Calculated properties

* (010) YF3, reaction Y(NMe2)2* + F* + Ga(NMe2)3(g) → Y(NMe2)3* + GaF(NMe2)2(g) at a top Y atom (originally bonded to 8 F), 1.66 nm^2 surface supercell: ωB97M-V//r²SCAN+rVV10 (remark: not checked against measurements; a state may be metastable) ligand uptake energy (negative = exothermic) 2.75 eV
* (110) MgF2, reaction Mg* + F* + HNMe2(g) → Mg(NMe2)* + HF(g) at a top Mg atom (originally bonded to 5 F), 1.58 nm^2 surface supercell: r²SCAN+rVV10 (remark: not checked against measurements) ligand uptake energy (negative = exothermic) 2.50 eV